DFT results

With r²SCAN+rVV10 with HSE06 band edges, we obtain for the R-3m GeSb2Te4(0001)/Fm-3m MgS(100) heterojunction (remark: this method missed its lab check) a conduction band step from MgS to GeSb2Te4 of -2.43 eV.
Calculations on the Fm-3m CaO(100)/R-3m KBiS2(11-20) heterojunction with r²SCAN+rVV10 with HSE06 band edges (remark: this method missed its lab check) yield a conduction band step from KBiS2 to CaO of 3.53 eV.
With r²SCAN+rVV10 with HSE06 band edges, we obtain for the Fd-3m MgSc2S4(110)/Fm-3m PbSe(110) heterojunction (remark: this method missed its lab check) a conduction band step from PbSe to MgSc2S4 of 0.63 eV.
With r²SCAN+rVV10 with HSE06 band edges, we obtain for Fm-3m PbSe(100) on I4/m Ba2CaWO6(110) (remark: this method missed its lab check) a conduction band step from Ba2CaWO6 to PbSe of -0.91 eV.
Calculations on the P-4m2 Ga2AsP(100) [zincblende (110)]/I4mm Pb2ZrTiO6(110) [perovskite (100)] heterojunction with r²SCAN+rVV10 with HSE06 band edges (remark: this method missed its lab check) yield a conduction band step from Pb2ZrTiO6 to Ga2AsP of 0.50 eV.
With r²SCAN+rVV10 with HSE06 band edges, we obtain for the P-4m2 InGaSb2(100) [zincblende (110)]/Cmc2_1 Bi2SiO5(110) heterojunction (remark: this method missed its lab check) a conduction band step from Bi2SiO5 to InGaSb2 of -0.45 eV.
With r²SCAN+rVV10 with HSE06 band edges, we obtain for Fm-3m PbSe(110) on Aea2 Si2CN4(100) (remark: this method missed its lab check) a conduction band step from Si2CN4 to PbSe of -3.45 eV.
With r²SCAN+rVV10 with HSE06 band edges, we obtain for the Fm-3m PbS(110)/Ia-3d Gd3Ga5O12(110) heterojunction (remark: 4f levels left out; this method missed its lab check) a conduction band step from Gd3Ga5O12 to PbS of -1.77 eV.
Calculations on the Pnma SnS(100)/F-43m HfPdSn(110) heterojunction with r²SCAN+rVV10 with HSE06 band edges (remark: this method missed its lab check) yield a conduction band step from HfPdSn to SnS of 0.22 eV.
With r²SCAN+rVV10 with HSE06 band edges, we obtain for the Fm-3m PbS(100)/I4/m Ga2Te5(121) heterojunction (remark: this method missed its lab check) a conduction band step from Ga2Te5 to PbS of -0.36 eV.
Calculations on the R3m GeTe(11-20)/Fm-3m RbH(110) heterojunction with r²SCAN+rVV10 with HSE06 band edges (remark: this method missed its lab check) yield a conduction band step from RbH to GeTe of -0.13 eV.
With r²SCAN+rVV10 with HSE06 band edges, we obtain for the Fm-3m PbSe(111)/R-3c Ga2O3(0001) heterojunction (remark: this method missed its lab check) a conduction band step from Ga2O3 to PbSe of -0.92 eV.
Calculations on P63/mmc MoS2(0001) on P63mc PbI2(0001) [4H polytype] with r²SCAN+rVV10 with HSE06 band edges (remark: this method missed its lab check) yield a conduction band step from PbI2 to MoS2 of 0.39 eV.
Calculations on the Cmc2_1 Bi2SiO5(100)/Cmc2_1 SrBi2Ta2O9(100) heterojunction with r²SCAN+rVV10 with HSE06 band edges (remark: this method missed its lab check) yield a conduction band step from SrBi2Ta2O9 to Bi2SiO5 of 0.10 eV.
With r²SCAN+rVV10 with HSE06 band edges, we obtain for the Fm-3m SrS(100)/Fm-3m PbS(100) heterojunction (remark: this method missed its lab check) a conduction band step from PbS to SrS of 1.48 eV.
With r²SCAN+rVV10 with HSE06 band edges, we obtain for the I-42d MgGeAs2(001)/Fd-3m Ge(100) heterojunction, coincidence cell 3 (remark: this method missed its lab check) a conduction band step from Ge to MgGeAs2 of 0.27 eV.
Calculations on C2/c Bi2Se3O10(110) on R-3m SnSb2Te4(0001) with r²SCAN+rVV10 with HSE06 band edges (remark: this method missed its lab check) yield a conduction band step from SnSb2Te4 to Bi2Se3O10 of 1.45 eV.
Calculations on the Pna2_1 CdP2(010)/I23 Bi12SiO20(100) heterojunction with r²SCAN+rVV10 with HSE06 band edges (remark: this method missed its lab check) yield a conduction band step from Bi12SiO20 to CdP2 of 0.69 eV.
Calculations on Fd-3m Ge(110) on F-43m AlP(110) with r²SCAN+rVV10 (remark: this method missed its lab check) yield a conduction band step from AlP to Ge of 0.14 eV.
With r²SCAN+rVV10 with HSE06 band edges, we obtain for the P6_3mc AlN(10-10)/Fm-3m PbSe(100) heterojunction (remark: this method missed its lab check) a conduction band step from PbSe to AlN of 3.29 eV.
With r²SCAN+rVV10 with HSE06 band edges, we obtain for the Fm-3m PbS(110)/P2/c ScTaO4(110) heterojunction (remark: this method missed its lab check) a conduction band step from ScTaO4 to PbS of -2.08 eV.
Calculations on the R-3m Ge4As2Te7(0001)/Fm-3m PbS(111) heterojunction with r²SCAN+rVV10 with HSE06 band edges (remark: this method missed its lab check) yield a conduction band step from PbS to Ge4As2Te7 of -0.37 eV.
Calculations on Pnma BiF3(010) on Pn-3m SiC2N4(100) with r²SCAN+rVV10 with HSE06 band edges (remark: this method missed its lab check) yield a conduction band step from SiC2N4 to BiF3 of -2.25 eV.
With r²SCAN+rVV10 with HSE06 band edges, we obtain for R-3m TlBiS2(10-14) on Pm-3m BaZrO3(100) (remark: this method missed its lab check) a conduction band step from BaZrO3 to TlBiS2 of -2.24 eV.